According to LAK, ScZrN2 in #123 (-1% uniaxial strain along [110]) has a density of states within about 0.2 eV of the Fermi energy of 0.217 states/eV per atom, a mean Fermi velocity ⟨v_F⟩ of 8.848 10⁵ m/s, a total energy per atom referenced to zero strain of 1.798 meV/atom and a σ_uniaxial (tensile > 0) of -4.720 GPa. According to DFT-r2SCAN, LuNbS3O in #5 has a CBM effective mass of 1.20 m0. According to DFT-PBEsol, IrRh in #166 has a density of states within about 0.2 eV of the Fermi energy of 1.129 states/eV per atom, a mean Fermi velocity ⟨v_F⟩ of 6.139 10⁵ m/s, a polycrystalline shear modulus in the Voigt-Reuss-Hill approximation of 211.2 GPa, an E_Hill of 526.3 GPa, a C11 of 660.1 GPa and a C12 of 212.3 GPa. At the DFT-HSE06 level, ordered YSc0.5In0.5N2 in #123 (+3% biaxial strain in the (001) plane, other dimensions held) shows a computed direct gap E_g,dir of 0.453 eV, a total energy per atom referenced to zero strain of 29.42 meV/atom and an average in-plane stress (tensile positive) of 10.97 GPa.